DFT results

Calculations on MgPb2I6 [C2/m] (+3% uniaxial strain along [010], other dimensions held) with r²SCAN+D3(BJ) yield an average nearest-neighbour interatomic distance of 3.071 angstrom, a distance from magnesium to the closest atom in its first coordination shell of 2.913 angstrom and a maximum distance from Mg to its first-shell neighbors of 3.034 angstrom.
With LAK, we obtain for GaAl3Sb3As [Pmm2] a formation energy of -0.3 eV/atom.
With PET-OMAD-S (machine-learned potential), we obtain for GaBP2 [P3m1, No. 156] (+2% strain applied along the [1-100] axis) a directionally averaged lattice thermal conductivity κ_L at 300 K of 45.47 W/m-K, an in-plane (⊥ c) lattice thermal conductivity at 300 K of 48.30 W/m-K, a κ_ph ∥ c at 300 K of 39.80 W/m-K and an orientation-averaged phonon thermal conductivity at 300 K for isotopically pure material of 48.03 W/m-K.
With DFT (r2SCAN), we obtain for MnZr2B4 [Immm, No. 71] a near-Fermi-level density of states (DOS, window half-width ≈ 0.4 eV) of 0.434 states/eV per atom, a spin polarization near the Fermi level of 15.17 %, an ω_max(Γ) of the simulation cell of 875.9 cm-1, a maximum spin magnetic moment on a single atom of 3.328 μB and a mixing energy relative to Zr3B4 and Mn3B4 in the Immm structure of 204.1 meV per atom.
With B3PW91, we obtain for PtMnO3 [R-3, No. 148] a magnetization M of 0.0 μB per atom.
Calculations on Ag2GeTeO6 [R3] (on the lattice of Ag2SiTeO6) with DFT (LDA) yield a computed band gap of 0.5 eV.
Calculations on AuAgIr2Y4C2 [I4/mmm, No. 139] with vdW-DF2 yield a near-Fermi-level density of states (DOS, window half-width ≈ 0.2 eV) of 0.339 states/eV per atom.
Calculations on Zr4Pd4LiAg3 [Imm2] with DFT (r2SCAN) yield a near-Fermi-level density of states (DOS, window half-width ≈ 0.4 eV) of 0.453 states/eV per atom and an ω_max(Γ) of the simulation cell of 451.1 cm-1.
With PET-MAD-S 1.6 (machine-learned potential), we obtain for PbSn2Ca3Se6 [C2/m, No. 12] a formation energy of -1.4 eV/atom.
Calculations on PbCdBr2I2 [C2/m] (+2.25% shear strain between [010] and [001]) with r²SCAN+D3(BJ) yield a strain energy per atom of 0.677 meV per atom and a shear stress component of 0.267 GPa.
With rev-vdW-DF2, we obtain for Ga2AgY3 [P4/mmm, No. 123] (remark: doubtful: it includes the strain energy of another functional's geometry) a formation energy of -0.5 eV/atom.
Calculations on WVNb [I4mm, No. 107] with DFT (PBEsol) yield a min. optical phonon freq. at Γ (imag. as negative) of 180.7 cm-1.